{"compound": "orthorhombic HfMoAs₂(010) surface", "space_group": "#44", "system": "5.3 Å film", "method": "r²SCAN", "remark": "doubtful: it includes the strain energy of another functional's geometry", "surface formation energy [J/m²]": 2.12}
{"compound": "orthorhombic V₂RhCoGe₂(100) surface", "space_group": "#31", "system": "5.6 Å film", "method": "GGA-PBE", "remark": "doubtful: it includes the strain energy of another functional's geometry", "surface formation energy [J/m²]": 1.80}